Calculated properties

- Si dangling bond (backed by three Si) near the interface of SiO2 on Si(001) under 1.5% biaxial compression, at a depth of 0.9 Å in the Si from interface 2: HSE06 (remark: one site in one model; this method missed its lab check) 29Si isotropic hyperfine interaction at the main spin-bearing atom, charge state 0 -305.5 MHz
- C vacancy near the interface of SiO2 on 4H-SiC(11-20), site coordinated to 4 Si in the 4H-SiC layer, at a distance of 3.8 Å from interface 1: HSE06 (remark: one site in one model; this method missed its lab check) 29Si isotropic hyperfine interaction at the main spin-bearing atom, charge state +1 -198.0 MHz